Compound & Space group & Theory & Remark & Energy of mixing from Rb2NbCl4Br2 and Cs2NbCl4Br2 in the I4/mmm structure [meV/atom] \\
\hline
NbRbCsCl4Br2 & I-4m2, No. 119 & TPSS & doubtful: it includes the strain energy of another functional's geometry & 1.105 \\